First-principles data

- InAlP2, P-4m2 phase, with 6.25% of P replaced by C (1.4 × 10^21 cm^-3), ordered alloy, periodic array of neutral dopants, at the undoped r2SCAN lattice: r2SCAN (remark: not checked against measurements) change in the Fermi level's distance below the VBM on including SOC (rigid bands of the undoped host holding as many holes) 0.026 eV
- 2H-WS2 (P63/mmc) with Cl on 6.25% of the S sites (2.3×10²¹ cm⁻³), bulk layered crystal, periodic array of neutral dopants, at the undoped r2SCAN+rVV10 lattice, site symmetry 3m: r2SCAN on r2SCAN+rVV10 geometries (remark: not checked against measurements; another form is close in energy, and other methods may prefer it) Δ_SOC(EF − EC) for the undoped host with rigid bands at the same electron concentration n -0.013 eV